DFT results

crystal & system & theory & remark & result \\
\hline
O-site N dopant in amorphous InGaZnO (In/Ga/Zn = 1/4/1) & 3-fold O site, pre-defect distances 1.87/2.10 Å to Ga and 2.18 Å to In & HSE & a learned potential made the glass; not checked against measurements, and a related check on crystals missed; the RPA puts such levels lower in energy; one site in one model & transition level (1-/1+) below E_c 0.95 eV \\
O-site vacancy in amorphous quaternary In–Ga–Zn–O, In:Ga:Zn = 5:1:6 & site mean & HSE06 (relaxed in HSE06) & a learned potential made the glass; not checked against measurements; the RPA puts such levels lower in energy; leaves out sites that trap nothing, so probably too deep for the whole film; some of its traps are shallow in r2SCAN, and may ionise in a larger cell & transition level (0/2+) below E_c -0.18 eV; position of the +2/0 charge-state transition below the conduction band bottom, once each charge state has taken any downhill hop -0.38 eV; +2/0 transition level below the conduction band, with both charges kept at one site -0.08 eV \\